Simulation summary

Formula, Space group, Method, Result
NbNa2PN4, "I-4, No. 82", r2SCAN, calculated band gap 2.78 eV
Cu2TbGdO2Te2, "P4mm, No. 99", r2SCAN, energy of formation -2.01 eV/atom
Zn2MnSrBaAs2O2, "I4mm, No. 107", r2SCAN, bulk modulus 70 GPa
Nb4GeB2P, "P-6m2, No. 187", r2SCAN, states at the Fermi level per eV per atom of its element (Nb 4d) 0.60; states at the Fermi level per eV per atom of its element (Ge 4s) 0.015; states at the Fermi level per eV per atom of its element (Ge 4p) 0.36; states at the Fermi level per eV per atom of its element (B 2p) 0.074; states at the Fermi level per eV per atom of its element (P 3p) 0.072
Pt6Mg5Sb, "Immm, No. 71", r2SCAN, resistivity times mean free path along worst axis 32.0 ×10⁻¹⁶ Ω m²
ZnY2S, "Cmcm, No. 63", r2SCAN, field gradient Vzz (Zn) -4.14 ×10²¹ V/m²; field gradient's asymmetry (Zn) 0.70; quadrupole coupling size (Zn) 12.2 MHz; highest NQR line (Zn) 3.39 MHz; field gradient Vzz (S) -2.38 ×10²¹ V/m²; field gradient's asymmetry (S) 0.34
AlGe, "Cm, No. 8", r2SCAN, width of hyperbolic range 1.43 eV; mean interband ε2 from 800 to 2500 nm 7.9
ordered Hf0.5Ti0.5S2, "P2/m, No. 10", r2SCAN+SOC, valence spin splitting 0.00 meV; valence spin splitting coefficient α 0.00 eV Å; conduction spin splitting 0.00 meV; conduction spin splitting coefficient α 0.00 eV Å
AgPt3La4, "Pmm2, No. 25", r2SCAN, interband ε2 (3 eV) 12; interband ε2 (5 eV) 7.6
TlAgHfSeS2, P21/m, r2SCAN, energy of formation -1.04 eV/atom
Pd4Te3Se2, "C2/m, No. 12", r2SCAN, field gradient Vzz (Se) 3.90 ×10²¹ V/m²; field gradient's asymmetry (Se) 0.52
C2H5ClCuO4, P21/c, r2SCAN+rVV10 shifted to the HSE06 gap, onset of direct absorption at 1 per μm 3.98 eV; calculated onset above band gap 0.08 eV; onset of direct absorption at 10 per μm 4.84 eV; direct absorption at 589 nm 0.00 per μm; efficiency of an ideal solar cell 0.5 μm thick by direct absorption 0.0 %
BiEuSb, "Cmcm, No. 63", r2SCAN+rVV10, volume 29.9 Å³/atom
ZnPd5Mg2Si2, "P4/mbm, No. 127", r2SCAN, colour CIELAB (L*) 77; colour CIELAB (a*) 4; colour CIELAB (b*) 7; colour CIELAB (C*) 8
NpCa3Na2S6, "C2/m, No. 12", r2SCAN, electron density of states mass 7.4 m_e; effective density of conduction states at 300 K 5.1e+20 per cm³; distance to the next conduction band of its spin 0.05 eV; hole mass 7.1 m_e; hole density of states mass 7.0 m_e; effective density of valence states at 300 K 4.7e+20 per cm³
Mg2Ni3Ir, P63/mmc, r2SCAN, energy of formation -0.26 eV/atom
ScNi2In2, P-3m1, r2SCAN, absorption of a small sphere in water (400 to 700 nm) 13 μm²/μm³; absorption of a small sphere in water (700 to 1350 nm) 6.1 μm²/μm³
RhCoMn2Ti2Si2, "P-4m2, No. 115", r2SCAN, bulk modulus 239 GPa
CaKP3O9, "Pnma, No. 62", r2SCAN, energy of formation -2.63 eV/atom
CsAgUTe3, Cmcm, r2SCAN+rVV10, mean Bader basin volume (Cs) 38.2 Å³; mean Bader basin volume (Ag) 22.6 Å³; mean Bader basin volume (U) 22.7 Å³; mean Bader basin volume (Te) 43.5 Å³
La5Ge2P2, Cmce, r2SCAN+rVV10, "electrons per atom (filled shells, La 5d) 2.1; electrons per atom (filled shells, La 4f) 0.2; band centre from the Fermi level (filled shells, La 4f) -1.76 eV; electrons per atom (filled shells, Ge 4s) 1.3; band centre from the Fermi level (filled shells, Ge 4s) -8.02 eV; electrons per atom (filled shells, Ge 4p) 2.8"
AuRh6Nb5, "Immm, No. 71", r2SCAN, width of hyperbolic range 0.00 eV; mean interband ε2 from 800 to 2500 nm 69
ScLiPo2, "P-3m1, No. 164", r2SCAN+rVV10, hole mass (in the ab plane) 0.20 m_e; hole mass (along c) 2.3 m_e
C14H14I2N2O2Pt, P21/c, r2SCAN+rVV10, quadrupole coupling size (O) 11.4 MHz; highest NQR line (O) 3.35 MHz; field gradient Vzz (I) 61.3 ×10²¹ V/m²; field gradient's asymmetry (I) 0.08; quadrupole coupling size (I) 1020 MHz; highest NQR line (I) 306 MHz